Computed values

Mg15ZrSi16O48 (space group #35) | DFT (r2SCAN) | bulk modulus: 216 GPa
α-quartz GeO2 (space group P3121) | r²SCAN+rVV10 | shear modulus: 27 GPa | Young's modulus: 67 GPa; vs observed: GeO2 (amorphous, glass): Young's modulus = 43.3 GPa; GeO2 (rutile structure, P42/mnm): shear modulus = 150.8 GPa (298 K, isotropic average)
Y5Ir3 (space group #130), (301) surface plane | DFT (r2SCAN) | surface energy: 1.3 J/m²
CaZnPb (space group P63/mmc) | DFT (r2SCAN) | density: 6.62 g/cm³ | energy above competing phases: 46 meV/atom | cohesive energy: 2.57 eV/atom | states at Fermi level: 0.07 per eV per atom